Computed values

Formula, Space group, System, Functional, Remark, Surface energy [J/m²]
tetragonal NiPtGeSi (1 1 0) surface, P4mm, 9.5 Å film, revPBE, doubtful: it includes the strain energy of another functional's geometry, 0.63